DFT results

r²SCAN+rVV10 predicts that the reaction SiCl3CH3(g) → SiCl2CH3* + Cl* (dissociative adsorption; SiCl2CH3 goes to the C atom and Cl to the Si atom) at an atom of a step's edge and a top atom bonded to it (bare C and bare Si) on otherwise H-covered 4H-SiC(0001) with bilayer steps (2.62 nm² cell) has a R(Si-C) in the transition-state geometry, new bond of 2.81 Å, a R(Cl-Si) in the transition-state geometry, new bond of 2.21 Å, a d(Si–Cl) at the TS (bond cleaved) of 2.30 Å and a lower bound on ν‡ (imaginary mode, absolute value) of 97 1/cm.